First-principles data

r2SCAN+rVV10 gives C$_{18}$H$_{46}$Cl$_{2}$N$_{2}$O$_{2}$Si$_{2}$ in P$\bar{1}$ an average electron effective mass of 1.30 mₑ.
r2SCAN+rVV10 predicts that the K-Yb-Mg-Bi compound K$_{2}$YbMgBi$_{2}$ in P$\bar{4}$m2 has an average electron effective mass of 0.40 mₑ.
r2SCAN+rVV10 gives NaTcCl$_{4}$ (sodium technetium chloride) in P$\bar{1}$ an average electron effective mass of 9.40 mₑ.
r2SCAN+rVV10 gives C$_{6}$H$_{8}$Cl$_{2}$N$_{2}$Pt in P2/c an average electron effective mass of 1.80 mₑ.